Computed values

rhombohedral InGa$_2$AlO$_6$ (R$\bar{3}$) by r2SCAN → V/N 10 Å^3/atom
monoclinic HfSe$_2$Br$_2$ (C2/m) by HSE06+D3(BJ) → theoretical E$_g$ 1.8 eV
monoclinic SiS$_2$ (P2$_1$/c) by PBE0 → theoretical E$_g$ 4.8 eV
orthorhombic La$_2$Ag$_3$AuSi$_4$ (C222), P = 3 GPa by r²SCAN+SOC → electronic density of states near the Fermi level (within about 0.2 eV) 0.234 states/eV per atom